Relaxed structures from a DFT study of these cases:
- an O vacancy with added H near the interface of amorphous ZrO2 on amorphous SiO2
- an O vacancy near the interface of amorphous ZrO2 on amorphous SiO2

They can include metastable forms and reference structures, such as a clean host or a free molecule. Learned potentials proposed many of the starting structures, and made any amorphous part.

A periodic cell (HO149Si35Zr40, charge +2, net moment 1 μB), relaxed in r2SCAN:
225
Lattice="11 0 0 0 11 0 0 0 24.5741" pbc="T T T"
Zr 8.147 7.433 0.015
Si 8.049 2.362 0.297
O 7.1 3.736 0.296
Zr 3.3 10.711 0.287
O 0.806 8.646 0.468
O 1.307 3.243 0.566
Zr 4.399 7.536 0.946
O 7.053 1.236 0.967
O 9.373 2.804 1.143
Zr 10.756 4.65 1.145
O 8.897 5.772 1.158
O 6.313 8.027 1.263
Zr 10.796 10.265 1.271
O 1.593 0.259 1.377
O 9.079 8.696 1.409
Zr 7.303 10.046 1.506
O 3.967 0.824 1.948
O 9.108 0.161 2.037
O 3.396 9.188 1.975
Zr 2.273 2.143 2.138
O 0.622 5.99 2.365
O 4.187 3.293 2.48
O 3.493 6.626 2.539
Zr 5.71 1.907 2.633
Zr 7.875 4.912 2.682
O 5.882 10.733 2.928
O 7.454 2.943 3.028
O 0.257 9.106 2.993
O 0.298 1.661 3.106
Zr 9.309 1.903 3.221
O 9.802 4.191 3.207
Zr 1.743 7.672 3.292
O 7.651 9.141 3.347
O 1.734 3.676 3.436
O 5.975 5.281 3.493
Zr 9.438 8.251 3.549
Zr 3.746 10.435 3.575
Zr 3.906 4.943 3.716
O 8.291 6.476 3.937
O 2.74 1.131 4.188
Zr 0.286 5.126 4.393
O 8.304 0.56 4.488
O 5.531 1.647 4.584
O 0.002 7.203 4.62
O 2.788 8.79 4.597
O 2.213 6.008 4.702
Zr 6.774 10.092 4.882
Zr 1.089 2.102 5.051
O 4.762 10.215 5.269
O 9.903 2.409 5.359
O 3.722 3.753 5.425
Zr 6.683 6.158 5.362
O 6.2 8.183 5.45
O 9.233 8.953 5.49
O 0.212 0.222 5.577
O 4.61 6.159 5.634
O 1.102 3.946 5.92
O 7.45 4.431 5.997
O 10.018 5.428 6.016
Zr 4.296 1.91 6.09
Zr 4.266 8.317 6.245
Zr 9.221 0.503 6.283
Zr 9.951 7.364 6.622
Zr 2.72 5.193 6.659
O 2.225 1.529 6.78
O 7.352 10.705 6.784
Zr 9.103 3.747 6.852
O 7.94 6.856 7.075
Zr 1.116 10.257 7.061
O 2.966 9.694 7.236
O 0.692 8.253 7.307
O 4.748 0.476 7.497
O 5.64 2.743 7.472
O 3.293 6.964 7.637
O 8.449 1.882 7.653
O 10.135 10.421 7.861
O 5.159 8.717 8.033
O 3.211 3.758 8.124
O 1.198 5.572 8.063
Zr 6.588 0.957 8.222
O 10.931 2.919 8.298
Zr 1.8 2.283 8.713
O 9.889 6.779 8.829
O 1.485 0.179 8.938
O 8.587 4.259 8.912
O 5.817 5.547 8.994
Zr 7.842 6.239 8.98
Zr 1.698 7.361 9.016
Zr 3.765 10.499 9.014
Zr 4.992 3.706 9.171
Zr 10.73 4.715 9.321
Zr 4.849 7.455 9.522
O 8.238 0.289 9.717
O 3.647 1.647 9.673
O 3.156 8.679 9.745
O 5.732 10.747 9.714
O 6.945 7.82 9.798
Zr 10.349 10.5 9.817
O 6.51 2.486 9.897
O 0.492 8.779 10.06
Zr 8.533 2.368 10.247
O 3.305 6.17 10.16
O 1.379 3.521 10.499
O 10.508 1.277 10.718
O 0.788 6.152 10.658
Zr 7.149 9.681 10.684
O 9.151 9.178 10.858
O 4.103 3.781 11.148
O 9.79 3.791 11.085
O 8.685 6.139 11.072
Zr 10.264 7.515 11.136
H 8.867 5.25 11.44
O 5.18 8.521 11.42
Zr 2.493 5.079 11.548
O 3.694 10.736 11.485
Zr 4.089 1.784 11.69
Zr 0.144 2.669 12.085
O 8.198 2.042 12.224
Si 4.155 9.433 12.297
O 7.27 10.601 12.382
O 2.26 1.955 12.576
O 5.652 1.652 12.864
Si 7.164 1.077 13.016
O 10.857 7.625 12.984
O 2.967 8.706 13.14
O 3.192 5.886 13.22
O 0.676 4.336 13.26
O 7.462 8.022 13.339
O 5.16 9.828 13.585
O 0.133 1.652 13.828
Si 1.699 1.363 14.034
Si 6.057 8.589 14.011
O 1.999 10.813 14.167
O 5.202 7.287 14.323
O 9.313 4.384 14.493
Si 4.128 6.057 14.502
O 7.518 0.812 14.598
Si 0.035 7.611 14.575
Si 2.464 9.337 14.564
O 4.885 4.64 14.746
Si 10.948 4.597 14.701
Si 8.181 7.838 14.809
O 2.566 2.162 15.109
O 0.196 6.132 15.14
O 9.65 8.284 15.146
O 1.213 8.521 15.119
O 7.76 6.391 15.321
O 7.152 9.146 15.366
Si 8.27 4.864 15.646
O 3.525 9.39 15.791
Si 7.591 10.833 15.846
O 7.014 3.89 15.935
O 3.373 6.414 15.9
O 0.402 3.72 15.97
Si 5.401 3.96 16.133
O 4.753 2.504 16.426
Si 3.213 2.031 16.588
O 9.015 10.905 16.58
O 6.452 0.113 16.918
O 9.154 4.979 16.974
O 3.008 0.539 17.131
O 0.144 1.388 17.14
Si 0.688 2.927 17.344
Si 3.33 9.98 17.301
O 4.894 4.876 17.377
Si 4.095 6.291 17.355
O 2.299 2.96 17.55
O 5.244 7.421 17.552
Si 9.855 0.64 17.779
O 2.283 9.087 18.139
O 4.613 9.903 18.241
O 7.488 6.465 18.325
Si 6.117 10.384 18.325
Si 8.82 5.605 18.416
O 3.028 6.54 18.533
O 9.011 1.8 18.576
O 7.011 9.048 18.577
O -0.001 3.474 18.713
Si 6.385 7.545 18.702
O 10.032 6.572 18.803
O 10.227 10.513 18.868
Si 2.523 7.92 19.254
Si 9.595 3.07 19.434
O 8.598 4.341 19.388
O 6.261 0.423 19.514
O 1.112 7.667 19.909
Si 10.61 7.227 20.146
O 5.857 7.219 20.193
Si 9.865 10.164 20.415
O 3.54 8.339 20.46
O 9.789 8.56 20.57
Si 7.031 0.54 20.911
O 8.443 10.774 20.855
O 9.697 2.749 21.032
O 7.183 2.121 21.15
O 10.549 6.092 21.305
Si 4.694 7.539 21.283
O 0.002 10.845 21.347
O 4.037 6.187 21.884
Si 8.373 2.825 21.975
O 6.158 10.907 22.107
O 7.902 4.309 22.41
O 5.392 8.437 22.463
O 1.181 7.474 22.728
Si 0.497 0.302 22.807
O 1.063 1.834 22.802
Si 10.833 6.526 22.838
O 2.684 4.041 22.963
O 5.283 4.163 22.999
Si 3.943 5.089 23.088
Si 6.092 9.721 23.182
O 1.786 10.252 23.159
O 9.591 7.421 23.313
O 8.524 1.999 23.37
Si 6.74 4.625 23.504
Si 2.057 2.75 23.717
Si 1.67 8.634 23.705
O 0.024 5.314 23.883
O 6.76 6.171 23.873
O 7.511 9.376 23.909
O 10.47 0.006 23.991
O 3.239 8.582 24.102
O 3.16 1.729 24.331
O 3.929 5.888 24.491
O 5.27 10.245 24.502

A periodic cell (HO149Si35Zr40, charge +2, net moment 1 μB), relaxed in r2SCAN:
225
Lattice="11 0 0 0 11 0 0 0 24.5741" pbc="T T T"
Si 7.975 2.384 0.283
O 7.075 3.789 0.281
Zr 3.297 10.74 0.258
O 0.779 8.689 0.442
O 1.301 3.227 0.553
Zr 4.406 7.588 0.911
O 6.981 1.284 0.987
O 9.328 2.797 1.093
Zr 10.734 4.626 1.075
O 8.89 5.838 1.153
O 6.327 8.025 1.236
O 1.596 0.279 1.309
O 9.071 8.748 1.344
Zr 10.777 10.322 1.26
Zr 7.264 10.08 1.47
O 3.96 0.846 1.934
O 9.05 0.181 1.986
O 3.368 9.206 1.96
Zr 2.246 2.109 2.138
O 0.697 5.922 2.256
O 4.154 3.326 2.498
O 3.557 6.673 2.524
Zr 5.67 1.937 2.71
Zr 7.889 4.963 2.677
O 0.246 9.117 2.939
O 5.851 10.757 2.942
O 0.228 1.564 3.062
O 7.422 3.001 3.052
O 9.797 4.193 3.093
Zr 9.274 1.911 3.164
Zr 1.744 7.675 3.215
O 7.634 9.156 3.281
Zr 9.421 8.258 3.437
O 1.624 3.56 3.472
O 6.024 5.254 3.62
Zr 3.706 10.449 3.576
Zr 3.978 5.001 3.711
O 8.258 6.501 3.981
O 2.614 1.075 4.093
Zr 0.348 5.064 4.27
O 8.239 0.588 4.442
O 10.993 7.148 4.474
O 5.407 1.668 4.646
O 2.241 5.989 4.628
O 2.691 8.81 4.562
Zr 6.726 10.054 4.828
Zr 1.079 2.076 5.048
O 9.915 2.424 5.321
O 3.709 3.773 5.343
O 6.133 8.128 5.272
O 4.718 10.162 5.262
O 9.29 8.966 5.351
Zr 6.687 6.189 5.474
O 9.871 5.267 5.628
O 0.22 0.214 5.661
O 4.627 6.119 5.689
O 1.083 3.968 5.977
Zr 9.188 0.495 6.208
Zr 4.186 8.274 6.158
Zr 4.326 2.079 6.279
Zr 9.865 7.212 6.358
O 7.468 4.649 6.631
Zr 2.732 5.143 6.659
O 7.331 10.629 6.727
O 2.269 1.666 6.753
Zr 9.252 3.751 6.905
O 7.948 7.152 7.049
Zr 0.905 10.055 7.113
O 2.979 7.035 7.347
O 0.421 8.048 7.345
O 2.807 9.663 7.35
O 4.713 0.463 7.534
O 8.439 1.881 7.51
O 5.861 2.639 7.527
O 5.166 8.471 7.843
O 9.945 10.365 7.859
O 3.502 3.663 8.009
O 9.657 5.505 8.029
Zr 6.625 0.786 8.205
O 1.434 5.364 8.345
O 10.789 3.117 8.44
Zr 1.776 2.425 8.619
O 1.188 0.343 8.815
O 5.749 5.737 8.791
Zr 7.808 6.093 8.832
Zr 1.803 7.364 9.013
Zr 3.676 10.555 9.033
Zr 5.386 3.774 9.141
O 7.617 4.034 9.502
O 5.747 10.361 9.543
Zr 10.87 4.953 9.58
Zr 5.012 7.581 9.563
O 8.165 0.365 9.723
O 3.327 1.529 9.681
O 7.097 7.748 9.84
O 3.262 8.721 9.807
Zr 10.306 10.678 9.779
O 0.548 8.946 9.95
O 3.488 6.25 10.092
O 6.12 2.05 10.182
O 9.287 6.275 10.394
Zr 8.249 2.35 10.556
O 1.425 3.586 10.562
Zr 7.208 9.636 10.748
O 10.271 1.421 10.848
O 1.035 6.268 10.882
O 9.234 9.331 10.938
O 4.263 3.816 10.961
Zr 10.445 7.699 11.136
O 9.744 3.87 11.267
Zr 2.707 5.126 11.461
O 5.358 8.527 11.542
O 3.9 10.769 11.495
Zr 4.289 1.831 11.551
H 9.313 4.567 11.782
Zr 0.326 2.646 12.124
Si 4.295 9.469 12.339
O 7.155 10.814 12.294
O 2.438 2.037 12.54
O 7.937 2.278 12.491
O 5.475 1.693 13.126
O 10.698 7.554 13.073
O 3.079 8.69 13.105
Si 6.99 1.145 13.184
O 3.307 5.832 13.205
O 0.621 4.261 13.34
O 7.561 8.085 13.402
O 5.242 9.826 13.688
O 0.344 1.509 13.755
Si 1.933 1.373 13.982
Si 6.115 8.558 14.07
O 2.341 10.852 14.138
O 5.278 7.241 14.339
O 9.319 4.417 14.548
Si 4.197 6.016 14.517
Si 2.57 9.322 14.529
Si 0.056 7.595 14.627
O 7.485 0.734 14.674
O 4.95 4.608 14.795
Si 10.954 4.593 14.782
Si 8.245 7.836 14.892
O 1.227 8.601 14.996
O 2.632 2.243 15.119
O 0.303 6.122 15.198
O 7.756 6.389 15.35
O 9.704 8.236 15.319
O 7.181 9.097 15.468
Si 8.276 4.875 15.704
O 3.561 9.277 15.814
O 3.399 6.388 15.885
Si 7.581 10.778 15.932
O 0.389 3.683 16.031
O 7.044 3.887 16.035
Si 5.426 3.943 16.203
O 4.796 2.483 16.503
Si 3.248 2.02 16.598
O 9.018 10.893 16.621
O 6.441 0.082 16.988
O 3.026 0.498 17.041
O 9.19 5.01 17.007
O 0.161 1.35 17.194
Si 3.326 9.946 17.283
Si 0.71 2.885 17.395
O 4.873 4.867 17.422
Si 4.079 6.284 17.363
O 2.322 2.906 17.59
O 5.235 7.406 17.571
Si 9.851 0.633 17.818
O 2.243 9.096 18.118
O 7.475 6.447 18.344
O 4.575 9.878 18.269
Si 8.833 5.626 18.446
Si 6.077 10.356 18.384
O 2.984 6.555 18.512
O 9.015 1.81 18.597
O 6.979 9.028 18.644
Si 6.366 7.518 18.73
O 0.032 3.447 18.763
O 10.017 6.634 18.802
O 10.183 10.495 18.903
Si 2.497 7.939 19.241
O 8.638 4.359 19.417
Si 9.612 3.07 19.464
O 6.187 0.407 19.562
O 1.093 7.721 19.921
O 5.831 7.173 20.212
Si 10.595 7.267 20.153
O 3.532 8.353 20.433
Si 9.816 10.176 20.451
O 9.756 8.573 20.618
Si 6.986 0.568 20.936
O 8.388 10.781 20.883
O 7.156 2.154 21.109
O 9.684 2.739 21.061
O 10.552 6.102 21.278
Si 4.666 7.552 21.278
O 10.959 10.88 21.35
O 3.987 6.222 21.893
Si 8.338 2.835 21.968
O 6.111 10.977 22.155
O 7.893 4.327 22.396
O 5.372 8.476 22.433
O 1.184 7.473 22.728
Si 0.483 0.335 22.797
O 1.061 1.861 22.776
Si 10.835 6.529 22.811
O 2.671 4.07 22.969
O 5.27 4.199 22.971
Si 3.927 5.117 23.091
O 1.765 10.275 23.128
Si 6.075 9.742 23.175
O 9.601 7.43 23.289
O 8.421 1.989 23.355
Si 6.725 4.662 23.478
Si 2.06 2.76 23.7
Si 1.649 8.662 23.685
O 10.996 5.286 23.819
O 6.755 6.214 23.814
O 7.508 9.404 23.867
O 10.456 0.06 23.984
O 3.222 8.618 24.075
O 3.179 1.733 24.27
O 3.935 5.916 24.493
Zr 8.143 7.466 24.545
O 5.277 10.21 24.535

A periodic cell (HO149Si35Zr40, charge +2, net moment 1 μB), relaxed in r2SCAN:
225
Lattice="11 0 0 0 11 0 0 0 24.5741" pbc="T T T"
Si 7.989 2.379 0.282
O 7.087 3.786 0.282
Zr 3.287 10.742 0.269
O 0.769 8.686 0.418
O 1.319 3.232 0.559
Zr 4.389 7.567 0.936
O 6.984 1.281 0.979
O 9.349 2.785 1.079
Zr 10.731 4.639 1.068
O 8.888 5.825 1.114
O 6.307 8.021 1.222
Zr 10.773 10.309 1.242
O 1.582 0.289 1.329
O 9.057 8.748 1.34
Zr 7.257 10.083 1.464
O 9.061 0.183 1.983
O 3.928 0.857 1.952
O 3.357 9.195 1.973
Zr 2.226 2.134 2.168
O 0.665 5.941 2.268
O 4.143 3.33 2.536
Zr 7.865 4.972 2.644
O 3.546 6.646 2.556
Zr 5.667 1.942 2.671
O 0.251 9.107 2.925
O 5.828 10.759 2.928
O 7.423 3.003 3.018
O 0.246 1.589 3.09
O 9.773 4.199 3.069
Zr 9.274 1.923 3.167
Zr 1.739 7.667 3.242
O 7.611 9.179 3.271
Zr 9.405 8.298 3.448
O 1.614 3.593 3.49
O 6.018 5.231 3.645
Zr 3.695 10.447 3.58
Zr 3.96 4.993 3.787
O 8.224 6.541 3.902
O 2.683 1.128 4.196
Zr 0.269 5.083 4.274
O 8.236 0.605 4.423
O 10.97 7.171 4.502
O 5.48 1.677 4.615
O 2.691 8.82 4.58
O 2.198 5.998 4.656
Zr 6.728 10.09 4.831
Zr 1.034 2.112 5.071
O 9.887 2.443 5.33
O 6.105 8.161 5.255
O 9.252 9.03 5.339
O 4.707 10.213 5.276
O 3.632 3.75 5.433
Zr 6.694 6.234 5.455
O 0.203 0.217 5.599
O 9.74 5.291 5.59
O 4.629 6.124 5.683
O 0.976 4.016 5.967
Zr 4.237 1.93 6.128
Zr 9.178 0.53 6.2
Zr 4.189 8.283 6.195
Zr 9.889 7.265 6.373
Zr 2.596 5.166 6.679
O 7.316 10.689 6.731
O 2.168 1.615 6.796
O 7.42 4.802 6.796
Zr 9.218 3.832 6.997
O 7.95 7.262 7.012
Zr 0.988 10.159 7.085
O 0.446 8.178 7.344
O 2.871 9.669 7.346
O 2.96 7.036 7.358
O 4.689 0.468 7.52
O 8.37 1.943 7.451
O 5.651 2.711 7.461
O 9.776 5.763 7.943
O 5.202 8.347 7.881
O 10.054 10.508 7.868
O 3.252 3.727 8.108
Zr 6.589 0.931 8.176
O 1.314 5.456 8.349
O 10.874 3.114 8.359
Zr 1.726 2.381 8.702
Zr 7.844 6.125 8.735
O 1.36 0.276 8.934
Zr 1.76 7.369 9.02
Zr 5.021 3.715 9.135
O 5.854 5.536 9.081
Zr 3.688 10.57 9.059
O 8.522 4.051 9.199
Zr 10.718 4.935 9.601
Zr 4.998 7.484 9.614
O 5.748 10.525 9.551
O 8.216 0.402 9.685
O 3.533 1.632 9.691
O 7.079 7.783 9.771
O 3.291 8.693 9.791
Zr 10.358 10.651 9.806
O 6.34 2.335 9.997
O 0.548 8.911 10.025
O 3.429 6.172 10.077
Zr 8.394 2.391 10.432
O 9.217 6.332 10.389
O 1.373 3.564 10.608
Zr 7.211 9.665 10.647
O 10.387 1.446 10.782
O 0.953 6.25 10.893
O 9.23 9.344 10.922
O 4.168 3.791 11.114
Zr 10.398 7.685 11.188
O 9.771 3.923 11.466
Zr 2.608 5.134 11.517
O 5.356 8.533 11.501
O 3.853 10.754 11.502
Zr 4.178 1.825 11.67
H 9.309 4.478 12.109
Zr 0.288 2.648 12.192
Si 4.297 9.455 12.329
O 7.183 10.735 12.271
O 8.048 2.199 12.396
O 2.364 1.95 12.603
O 5.564 1.68 13.046
Si 7.078 1.107 13.099
O 10.677 7.507 13.129
O 3.087 8.689 13.114
O 3.299 5.886 13.208
O 0.745 4.265 13.399
O 7.6 8.062 13.395
O 5.26 9.813 13.662
O 0.268 1.527 13.845
Si 6.156 8.559 14.046
Si 1.848 1.328 14.065
O 2.236 10.805 14.189
O 5.315 7.241 14.321
O 9.386 4.39 14.542
Si 4.218 6.031 14.502
Si 2.577 9.288 14.549
O 7.527 0.721 14.62
Si 0.063 7.567 14.675
Si 0.021 4.579 14.82
O 4.949 4.605 14.759
Si 8.274 7.825 14.889
O 1.265 8.534 15.038
O 2.622 2.196 15.15
O 0.315 6.105 15.267
O 7.806 6.366 15.333
O 9.721 8.234 15.363
O 7.209 9.096 15.444
Si 8.315 4.848 15.682
O 3.6 9.283 15.807
O 3.436 6.396 15.881
Si 7.617 10.785 15.893
O 7.065 3.866 15.964
O 0.431 3.67 16.074
Si 5.45 3.935 16.156
O 4.82 2.476 16.465
Si 3.28 2.003 16.617
O 9.047 10.914 16.596
O 6.471 0.073 16.952
O 9.192 4.959 17.01
O 3.076 0.485 17.076
O 0.207 1.335 17.216
Si 3.373 9.929 17.288
Si 0.756 2.868 17.432
O 4.918 4.855 17.387
Si 4.121 6.272 17.354
O 2.369 2.892 17.619
O 5.271 7.395 17.566
Si 9.878 0.626 17.812
O 2.287 9.071 18.11
O 4.629 9.853 18.265
Si 8.847 5.597 18.444
O 7.487 6.414 18.353
Si 6.13 10.342 18.353
O 3.029 6.528 18.509
O 9.049 1.804 18.596
O 7.034 9.013 18.611
Si 6.401 7.512 18.727
O 0.073 3.427 18.797
O 10.03 6.614 18.786
O 10.191 10.476 18.889
Si 2.526 7.91 19.232
O 8.671 4.342 19.43
O 6.248 0.398 19.526
Si 9.643 3.053 19.479
O 1.113 7.687 19.888
Si 10.614 7.248 20.134
O 5.86 7.195 20.212
O 3.543 8.335 20.432
Si 9.84 10.162 20.442
O 9.787 8.559 20.605
Si 7.012 0.552 20.92
O 8.416 10.766 20.89
O 7.175 2.139 21.097
O 9.703 2.717 21.074
O 10.566 6.092 21.269
Si 4.685 7.547 21.279
O 10.989 10.871 21.333
O 4.016 6.208 21.889
Si 8.348 2.819 21.967
O 6.116 10.961 22.122
O 7.905 4.312 22.393
O 5.369 8.475 22.441
O 1.19 7.483 22.705
Si 0.496 0.334 22.787
O 1.064 1.863 22.779
Si 10.844 6.533 22.799
O 2.683 4.063 22.967
O 5.281 4.184 22.976
Si 3.941 5.107 23.089
O 1.781 10.278 23.128
Si 6.066 9.75 23.17
O 9.603 7.428 23.275
O 8.419 1.974 23.353
Si 6.737 4.654 23.474
Si 2.071 2.755 23.703
Si 1.657 8.662 23.675
O 0.019 5.298 23.815
O 6.764 6.207 23.799
O 7.498 9.41 23.867
O 10.46 0.052 23.965
O 3.223 8.61 24.089
O 3.188 1.72 24.256
O 3.942 5.906 24.492
Zr 8.143 7.469 24.53
O 5.268 10.243 24.52

A periodic cell (HO149Si35Zr40, net moment 1 μB), relaxed in r2SCAN:
225
Lattice="11 0 0 0 11 0 0 0 24.5741" pbc="T T T"
O 7.061 3.656 0.129
Zr 8.09 7.351 0.118
Si 8.042 2.337 0.203
Zr 3.282 10.721 0.243
O 1.246 3.253 0.547
O 0.775 8.62 0.47
O 7.079 1.196 0.908
Zr 4.37 7.57 0.92
O 9.364 2.771 1.071
Zr 10.661 4.644 1.151
O 1.575 0.242 1.298
O 8.777 5.725 1.303
O 6.293 7.996 1.293
Zr 10.791 10.244 1.273
O 9.061 8.663 1.468
Zr 7.315 10.051 1.535
O 3.973 0.824 1.873
O 3.378 9.208 1.93
O 9.117 0.137 2.036
Zr 2.264 2.122 2.094
O 0.612 5.946 2.349
O 4.197 3.287 2.433
O 3.448 6.667 2.488
Zr 5.703 1.904 2.668
O 7.436 2.93 2.937
O 5.86 10.773 2.929
O 0.305 1.661 3.04
Zr 7.844 4.926 2.97
O 0.258 9.111 3.015
Zr 9.343 1.913 3.157
O 9.831 4.161 3.22
Zr 1.715 7.651 3.291
O 1.786 3.663 3.42
O 7.646 9.223 3.414
O 5.903 5.41 3.454
Zr 3.719 10.443 3.548
Zr 3.874 4.948 3.622
Zr 9.423 8.3 3.602
O 2.642 1.076 3.991
O 8.277 6.613 4.061
Zr 0.352 5.064 4.41
O 8.298 0.615 4.456
O 10.959 7.131 4.617
O 2.769 8.791 4.57
O 5.503 1.686 4.653
O 2.228 6.016 4.659
Zr 6.72 10.214 4.918
Zr 1.193 2.077 5.059
O 10.025 2.426 5.26
O 7.544 4.387 5.315
O 4.718 10.24 5.256
O 3.926 3.883 5.362
Zr 6.603 6.287 5.424
O 6.209 8.263 5.443
O 0.346 0.223 5.649
O 4.575 6.302 5.649
O 9.334 8.998 5.551
O 1.295 3.944 5.883
O 10.129 5.296 6.133
Zr 9.305 0.398 6.199
Zr 4.232 8.397 6.24
Zr 4.543 2.194 6.354
Zr 8.899 3.683 6.549
Zr 9.919 7.282 6.629
O 2.497 1.654 6.689
Zr 2.845 5.218 6.667
O 7.405 10.646 6.808
O 7.911 6.653 7.015
O 3.001 9.811 7.246
Zr 1.073 10.141 7.153
O 8.461 1.85 7.293
O 0.677 8.145 7.283
O 4.967 0.592 7.587
O 6.035 2.885 7.646
O 3.241 7.05 7.609
O 10.075 10.435 7.88
O 3.496 3.726 8.013
O 5.172 8.766 8.013
O 1.298 5.508 8.07
O 0.111 2.914 8.185
Zr 6.846 0.952 8.34
O 8.847 4.271 8.525
O 5.675 5.749 8.512
Zr 1.941 2.263 8.637
O 1.383 0.256 8.834
O 9.847 6.735 8.797
Zr 7.776 6.046 9.035
Zr 1.716 7.349 9.046
Zr 3.941 10.482 9.013
Zr 10.831 4.616 9.229
Zr 5.211 3.891 9.327
Zr 4.859 7.444 9.46
O 3.578 1.501 9.653
O 3.137 8.716 9.689
O 6.032 10.496 9.716
O 8.497 0.993 9.783
O 0.4 8.825 9.909
Zr 10.275 10.678 9.871
O 6.946 7.628 9.981
O 6.089 2.176 10.191
O 3.33 6.198 10.174
O 6.999 4.55 10.315
O 1.45 3.554 10.417
O 0.775 6.117 10.568
Zr 8.075 2.835 10.694
O 9.025 9.261 10.803
Zr 10.197 7.534 10.901
O 9.883 3.757 10.978
O 0.009 0.963 11.124
O 4.08 3.819 11.117
Zr 7.002 9.441 11.09
O 5.06 8.42 11.431
O 3.861 10.721 11.464
Zr 4.247 1.791 11.604
Zr 2.52 5.112 11.62
Zr 0.273 2.668 12.018
H 8.733 6.55 12.271
Si 4.119 9.393 12.338
O 7.312 10.87 12.398
O 2.417 2.038 12.54
O 8.044 2.368 12.596
O 0.13 7.563 12.658
O 5.546 1.709 13.079
O 2.837 8.734 13.083
Si 7.082 1.221 13.239
O 0.941 4.393 13.189
O 3.412 5.917 13.24
O 7.17 8.197 13.164
Si 8.271 7.077 13.599
O 5.111 9.778 13.605
O 0.303 1.886 13.89
Si 1.853 1.496 13.996
O 2.059 10.929 14.124
Si 10.977 7.56 14.248
Si 6.071 8.709 14.326
O 7.617 5.855 14.407
O 9.586 4.194 14.459
O 9.381 7.802 14.506
Si 2.245 9.387 14.459
Si 0.186 4.593 14.643
Si 4.26 6.054 14.594
O 5.282 7.343 14.63
O 7.457 0.957 14.789
O 5.029 4.632 14.821
O 0.373 6.171 14.946
O 0.845 8.741 14.898
O 2.743 2.239 15.098
Si 8.346 4.746 15.364
O 6.985 9.421 15.464
O 3.26 9.249 15.709
Si 7.649 10.863 15.94
O 7.174 3.783 15.956
O 0.638 3.865 16.013
O 3.424 6.28 15.985
Si 5.555 3.901 16.175
O 9.203 10.877 16.429
O 4.9 2.441 16.475
Si 3.344 2.003 16.576
O 9.082 5.44 16.615
O 3.031 0.498 17.039
O 0.271 1.425 17.051
Si 3.326 9.927 17.173
O 6.867 0.298 17.278
Si 0.849 2.941 17.317
O 5.036 4.806 17.438
Si 4.164 6.187 17.43
Si 9.972 0.642 17.645
O 2.451 2.914 17.581
O 5.274 7.342 17.677
O 4.787 9.863 17.767
Si 8.908 5.716 18.187
O 2.396 9.084 18.184
O 9.111 1.799 18.427
O 7.605 6.574 18.417
Si 6.144 10.385 18.377
O 3.064 6.468 18.586
O 0.115 3.467 18.67
O 10.188 6.54 18.698
Si 6.414 7.525 18.809
O 6.969 9.045 18.763
O 10.325 10.554 18.794
O 8.673 4.336 18.984
Si 9.645 3.09 19.264
Si 2.59 7.883 19.265
O 5.913 0.254 19.703
O 1.179 7.653 19.943
Si 10.65 7.227 20.077
O 5.898 7.103 20.287
Si 9.842 10.184 20.301
O 3.638 8.356 20.426
O 9.811 8.573 20.431
O 8.369 10.757 20.633
Si 6.959 0.494 20.9
O 9.63 2.843 20.877
O 7.155 2.081 21.035
O 10.476 6.135 21.269
Si 4.72 7.526 21.316
O 10.881 10.876 21.339
Si 8.328 2.834 21.85
O 3.951 6.235 21.914
O 6.281 10.937 22.248
O 7.8 4.307 22.253
O 5.417 8.449 22.474
O 1.081 7.468 22.733
Si 0.411 0.295 22.799
O 0.983 1.831 22.793
Si 10.714 6.542 22.824
O 5.207 4.181 22.928
O 2.606 4.063 22.953
Si 3.875 5.102 23.09
O 1.704 10.238 23.118
Si 6.128 9.697 23.242
O 8.547 2.026 23.252
O 9.476 7.425 23.324
Si 6.689 4.6 23.41
Si 1.979 2.76 23.7
Si 1.611 8.629 23.688
O 6.746 6.138 23.824
O 10.874 5.315 23.868
O 3.19 8.585 24.048
O 7.523 9.333 23.989
O 10.406 10.981 23.995
O 3.106 1.742 24.278
O 3.897 5.886 24.498
O 5.25 10.177 24.535
